Calculated properties

compound & symmetry & case & functional & remark & result \\
\hline
reaction CH3CH2I* → C2H5* + I* on Ru(0001) precovered with 1.3 hfac per nm² & - & 1.59 nm² cell, hfac: hexafluoroacetylacetonate & harmonic transition-state theory on optB88-vdW//rev-vdW-DF2 & the same calculation in rev-vdW-DF2 missed its lab check on clean surfaces' barriers; any barrier to entering the layer is left out; further bonds break past the saddle & log10(s_r) at 300 °C, with s_r the reactive sticking coefficient without blocking by the layer 0.0 \\
amorphous InGaZnO4 with 6.9 OH/nm² & - & band of the symmetric C-H stretch of CH3 bonded to Sn (3 modes per cell) at the reacting site before the step O-SnMe3* + H2O → O-SnMe2(OH)* + CH4 (earlier: SnMe4 binds at O-H and loses Me as CH4), cell area 1.2 nm² & r2SCAN+rVV10 & one small patch, and a learned potential made the glass & mean bond length ⟨r⟩ of the stretching bonds 1.092 Å; longitudinal Cartesian force constant between the bonded atoms 30.8 eV/Å² \\
aqueous-phase hydrolysis of the Si-N linkage by water in the SiF3-NHBH2 cluster representing SiBN & - & associative route in pure H₂O, 3 explicit waters in addition to the reactants & ωB97M-V/C-PCM//B3LYP-D4 & this method missed its lab check; no saddle was found, so a constrained structure stands in for it; in ωB97M-V/SMD it lies below a neighboring minimum, so is no barrier from that side & relative Gibbs energy of TS1 (Si-O formation, 25 °C, separated reactants taken as zero) 34.4 kJ mol⁻¹ \\
PH2 on the mixed cobalt/silicon-terminated CoSi2 (110) surface & - & - & r2SCAN+rVV10//rev-vdW-DF2 & the same calculation in rev-vdW-DF2 missed its lab check & reaction energy of formation from gaseous PH3 and gaseous H2 -1.37 eV \\
β-Ga2O3 & C2/m & Hf on Ga's site next to Zn on Ga's site, charge +1, spin 1/2, on the Ga site with 4 O at a mean 1.84 Å and the Ga site with 6 O at a mean 2.00 Å, about C1 symmetry, nucleus: Hf with 6 O at 1.97 to 2.18 Å, part of the defect, 4.7 Å from the atom with the most spin & HSE06 hybrid DFT & the isotropic part lacks core polarization & smallest-magnitude principal value of the ¹⁷⁷Hf hyperfine tensor -0.05 MHz; intermediate-magnitude principal value of the ¹⁷⁷Hf hyperfine tensor -0.06 MHz; ¹⁷⁷Hf HFC principal value A_ii (greatest in magnitude) 0.17 MHz \\
amorphous indium gallium oxide with an atomic In:Ga ratio of 1:5 & - & O atom (bonded to 1 In and 2 Ga; to 2 In and 2 Ga without the defect; 2.70 Å from the defect) at interstitial H (charge -1; as H on metal; nearest metals In at 1.8 Å, In at 2.0 Å, Ga at 2.8 Å, Ga at 2.8 Å and In at 3.2 Å) & r2SCAN meta-GGA & such values missed their lab check; a learned potential made the glass; usually not the lowest form at this charge; includes a lasting rearrangement of the glass & nuclear quadrupole coupling constant C_Q of ¹⁷O 3.55 MHz; quadrupolar asymmetry parameter η_Q 0.89 \\
GeH4 on anatase TiO2(101) with a fluorinated surface of 5.2 terminal F and 5.2 bridging F per nm² & - & intact molecule, surface coverage 0.86 nm^-2 & HSE06-D3//r2SCAN+rVV10 & not checked against measurements & ΔE_ads (negative means binding) -0.27 eV \\
ZrN & Fm-3m & in shear on (110) along [001], other stresses relaxed & r2SCAN meta-GGA & past the first instability in r2SCAN & E_strain at shear strain γ = 35% 659.9 meV/atom; E_strain at shear strain γ = 38.5% 801.4 meV/atom; E_strain at shear strain γ = 42% 952.4 meV/atom; E_strain at shear strain γ = 43.8% 1030.7 meV/atom \\
HfZrO4 & Pc & F on O's site next to W on Hf's site, polar orthorhombic phase, Hf and Zr in alternate (001) planes, charge 0, spin 3/2, on the O site with 2 Hf and 1 Zr at a mean 2.11 Å, about C1 symmetry, nucleus: Hf with 7 O at 2.04 to 2.23 Å, 3.33 Å from the atom with the most spin & PBEsol on HSE06 geometries & hardly checked against measurements for such a metal; the isotropic part lacks core polarization & isotropic hyperfine coupling constant of ¹⁷⁷Hf 6.84 MHz; ¹⁷⁷Hf anisotropic hyperfine parameter b (A∥ = a + 2b) 0.23 MHz \\
fluorite CaF2 & - & Ni at an interstitial site, minimum-energy geometry along the jump path & DFT (PBEsol) & not checked against measurements & Ω_rel at q = 0 22.8 Å³ \\
cubic AsGa & F-43m & Fe_Ga at the As-core Lomer edge dislocation, Burgers vector 1/2⟨110⟩, line along ⟨110⟩, glide plane (001), core structure: 5/7 ring, one defect per 16.0 Å of line & HSE06 on r2SCAN geometries & the same calculation in r2SCAN missed its lab check in Si; may be much too strong, as the cell's other dislocations add to the shear; includes the potential of a charged line, which depends on the cell; the crystal between the cell's cores is strongly sheared & E_b to the dislocation (E_b > 0 attractive), E_F − E_VBM = 0.28 eV 0.84 eV; E_b to the dislocation (E_b > 0 attractive), E_F − E_VBM = 0.69 eV 0.92 eV \\
vacant O site with NH introduced, near the interface of amorphous Al2O3 on amorphous InGaZnO4 & - & 1.5 Å from interface 1 on the amorphous InGaZnO4 side & HISS & one site in one model; the passivant doesn't stay bonded at the defect; includes a wider rearrangement of the stack; an unsure charge correction; the same calculation in HSE06 missed its lab check & trap energy E_T − E_V for the +6/+5 transition, with respect to the a-InGaZnO4 valence band 1.86 eV; trap energy E_T − E_V for the +5/+2 transition, with respect to the a-InGaZnO4 valence band 2.26 eV \\
monoclinic HfO2 & - & Nb–Zr defect pair (Nb(Hf)–Zr(Hf)), charge -1, spin 1, about C1 symmetry, nucleus: Nb with 7 O at 2.11 to 2.28 Å, part of the defect and with the most spin & PBEsol on HSE06 geometries & transition-metal guests' couplings missed their lab check; much of the isotropic part may be the PAW potential's error; the PAW potential put a test molecule's isotropic part far off; the orbital term is left out, and may be large & A_iso(⁹³Nb) -135 MHz \\
h-BN & P63/mmc & O on N's site, net spin 0 μB at charge +1 and 1 μB at charge 0 & HSE06 hybrid DFT & such values missed their lab check & energy released on relaxing charge state +1 from the equilibrium geometry of charge state 0 to its own 1.52 eV; Huang-Rhys parameter for charge state +1, from the relaxed geometry of charge state 0 27; effective vibrational energy ħΩ of the charge +1 state along the +1/0 configuration coordinate 54 meV; effective vibrational energy ħΩ of the charge 0 state along the +1/0 configuration coordinate 50 meV; spectral width of the emission at T = 0 K (h⁺ capture, initial q = 0) 0.77 eV \\
α-cristobalite SiO2(101) surface with 4.9 single silanol groups per nm² & - & band of the torsion of OH bonded to Si (one mode per cell) at the reacting site after the step Mg-O-H* + Hf(NMe2)4 → Mg-O-Hf(NMe2)3* + HNMe2 (earlier: MgCp2 binds at O-H and loses Cp as CpH, then H2O replaces the grafted group's Cp with OH, releasing CpH), cell area 1.6 nm² & r2SCAN+rVV10 & not checked against measurements; the product may have lower forms & infrared intensity per cell for polarization perpendicular to the surface 8.3 km/mol \\
bond-breaking step SiClOCH(CH3)2* → CH3CH(CH3)O* + SiCl* on C54-TiSi2(131) (a < b < c) terminated in Si/Ti & - & - & r2SCAN+rVV10//rev-vdW-DF2 & not checked against measurements & reaction energy with each species adsorbed separately 0.11 eV \\
C_Si defect near the polar-face SiO2/4H-SiC interface & - & 4H-SiC(000-1)/a-SiO2, C face, interface 2, 2.3 Å into a-SiO2, site coordinated by 4 O & HSE06 hybrid DFT & one site in one model; includes a wider rearrangement of the stack; involves a charge that breaks a bond of the interface's own; not converged with the cell's size; this method missed its lab check & thermodynamic charge-state transition energy (0/-2) measured from the valence band top of 4H-SiC 2.72 eV; 0/-2 ionization level below the CBM of 4H-SiC 0.41 eV; trap energy E_T − E_V for the 0/-2 transition, with respect to the a-SiO2 valence band 4.99 eV; trap depth below the conduction band of amorphous SiO2, 0/-2 transition 2.49 eV \\
amorphous Ta2O5 with 4.7 OH groups/nm² & - & Al atom (in CH3AlCl; bonded to C and Cl, and to 3 O of the surface) of the adsorbed product of the step O-H* + AlMe2Cl → O-AlMeCl* + CH4, surface coverage 0.79 nm⁻² & PBEsol ΔSCF on r2SCAN+rVV10 geometries & its lab check passed, but had no case like this; one small patch, and a learned potential made the glass; the surface is metastable, as it has a lower form; its calibration, in a metal, may not carry over; the product may have lower forms & Al 2p3/2 binding energy (referenced to the vacuum level of the adsorbate-free surface, calibrated to one measured line) 78.29 eV \\
NiSi2 & Fm-3m & fluorite-type structure, in tension along [100], other stresses relaxed & r2SCAN meta-GGA & past the first instability in r2SCAN & min. phonon freq. (40% tensile strain, small-supercell q-points, excl. Γ acoustic modes, imaginary if < 0) -0.51 THz; min. phonon freq. (42.5% tensile strain, small-supercell q-points, excl. Γ acoustic modes, imaginary if < 0) -1.68 THz; min. phonon freq. (47.5% tensile strain, small-supercell q-points, excl. Γ acoustic modes, imaginary if < 0) -2.96 THz; min. phonon freq. (52.5% tensile strain, small-supercell q-points, excl. Γ acoustic modes, imaginary if < 0) -3.98 THz \\
gaseous Hf(NMe2)(OH)2 & - & name: (dimethylamido)dihydroxohafnium & binary-encounter-Bethe (BEB) theory on G0W0 levels//ωB97X-D3(BJ) & not checked against measurements & peak total electron-impact ionisation cross-section 18.4 Å²; electron energy at the peak of the ionisation cross section 74 eV \\
MoSi2 & I4/mmm & cleavage through a sheet of Nb on Mo sites in the (001) plane, C11b structure, 2.44 Nb per nm² or 1 per 4 primitive cells of the plane, neutral cell, cut between atomic planes 1.33 Å apart, with Si outermost on both sides & r2SCAN meta-GGA & not checked against measurements & segregation energy per Nb atom from the bulk to the relaxed fracture surface (negative for an embrittler) -0.42 eV; relaxed (W_sep − W_sep,pure)/W_sep,pure -3.4 %; relaxed cleavage energy (sum over both faces) 4.76 J m-2 \\
hydrogen interstitial defect in a-In-Ge-O, In/Ge = 5/1 & - & site-averaged, E_F at the CBM, relative to ½H2 & HSE06 (relaxed in HSE06) & a learned potential made the glass; not checked against measurements & defect formation energy E^f[X^q] for q = +1 -1.12 eV; formation energy of the defect with charge -1 (non-hydride configurations excluded at charge -1) 1.41 eV \\
wurtzite AlN & P6_3mc & B–vacancy defect pair (B(Al)–Va(N)), charge +2, spin 1/2, about Cs symmetry, nucleus: Al with 4 N at 1.88 to 1.91 Å, 3.0 Å from the atom with the most spin, mean of 2 alike & HSE06 hybrid DFT & the isotropic part lacks core polarization & isotropic ²⁷Al HFCC 11.4 MHz; axial part b of the aluminum-27 hyperfine interaction (A∥ = A_iso + 2b) 0.86 MHz \\
rutile GeO2 & P4_2/mnm & Ga–Si defect pair (Ga(Ge)–Si(Ge)), charge +1, spin 1, about Cs symmetry, nucleus: Ga with 6 O at 1.87 to 2.10 Å, part of the defect, 2.1 Å from the atom with the most spin & r2SCAN on HSE06 geometries & the isotropic part lacks core polarization; in a test radical the isotropic part was over 25% off the all-electron value & isotropic hf interaction constant a of ⁶⁹Ga -29.8 MHz; axial hyperfine coupling constant b of ⁶⁹Ga (with A∥ = a + 2b) -0.69 MHz \\